revPBE+D3 predicts that In<sub>2</sub>GaSb<sub>3</sub> [I-4m2, tetragonal] has an average volume per atom of 33.9 Å³/atom.

SevenNet-l3i5 (machine-learned potential) gives L21 MoCo<sub>2</sub>Si (remark: without LO-TO splitting) a highest Γ-point phonon frequency of 156 cm-1.

DFT-PBEsol gives TaVN<sub>2</sub> [P3m1, trigonal] an average volume per atom of 11.2 Å³/atom.

DFT (LDA) predicts that InAl<sub>2</sub>P<sub>3</sub> [P3m1, trigonal] has an average volume per atom of 21.6 Å³/atom.

DFT-r2SCAN predicts that yttrium orthoaluminate [Imma, orthorhombic] (remark: doubtful: it includes the strain energy of another functional's geometry) has a ΔE relative to R-3c of -1.32 meV/atom.

DFT-PBEsol predicts that Ga2AlAs3 [Cm] (Cm order with 44% unlike pairs) has an energy relative to the Cm ordering with 50% unlike pairs of -0.275 meV/atom.

optB88-vdW predicts that AlB2-type ZrB2 [P6/mmm] (remark: doubtful: it includes the strain energy of another functional's geometry) has a formation energy from the elements of -1.08 eV/atom. As measured, it has a formation enthalpy of -76 kcal/mol.

DFT-PBE predicts that tetragonal zirconia (-1.5% (100) biaxial strain) (remark: doubtful) has a m<sub>h</sub>* (harmonic average over directions) of 1.496 m_0.

vdW-DF predicts that NaBiNH [R3m, rhombohedral] has a m<sub>h</sub>* (harmonic average over directions) of 0.562 m_0.

MACE-MPA-0+D3(BJ) (machine-learned potential) predicts that In<sub>3</sub>GaSe<sub>4</sub> [P3m1, trigonal] (+0.5% (11-20) biaxial strain) has an energy relative to the unstrained structure of 0.272 meV/atom and a mean in-plane normal stress in the tension-positive convention of 0.296 GPa.

TPSS gives Ta<sub>3</sub>GeSi<sub>5</sub> [Cm, monoclinic] (remark: doubtful: it includes the strain energy of another functional's geometry) a formation energy from the elements of -0.42 eV/atom.

DFT-r2SCAN predicts that Hf<sub>2</sub>VSnSe<sub>8</sub> [P-3m1, trigonal] (remark: doubtful: it includes the strain energy of another functional's geometry) has a formation energy from the elements of -1.05 eV/atom.

WC predicts that molybdenum phosphide [P-6m2, hexagonal] has a ρλ perpendicular to the c-axis of 12.51 10⁻¹⁶ Ω m² and a c-axis resistivity scaling figure of merit (ρ<sub>0λ</sub>) of 8.974 10⁻¹⁶ Ω m².

rVV10 gives Pd2TeSeS2 [#4] (P = 2 GPa) an average volume per atom of 21.0 Å³/atom.

DFT-PBEsol predicts that gallium antimonide has an empirically estimated Vickers hardness of 4.586 GPa, a polycrystalline longitudinal sound velocity of 4.047 km s⁻¹, an aggregate shear-wave velocity V<sub>S</sub> of 2.337 km s⁻¹ and an elastic-constant Debye temperature T<sub>D</sub> of 252.6 K. Measurements on it find a Knoop hardness of 450 kgf/mm² (25 g load, orientation-dependent), a longitudinal speed of sound of 4.26 km/s (298 K), a transverse speed of sound of 2.52 km/s and a Debye temperature of 266 K (referred to 0 K).

DFT (LDA) predicts that Al<sub>4</sub>O<sub>3</sub> [P2<sub>1</sub>/m, monoclinic] (remark: doubtful: it includes the strain energy of another functional's geometry) has a formation energy from the elements of -2.10 eV/atom.